Q: What does hybrid DFT (HSE06) give for Cs2NiPdCoS4 (C2/m)?
A: The average distance from Pd to its 4 nearest neighbors is 2.351 Å and the average distance from Ni to its 4 nearest neighbors is 2.219 Å.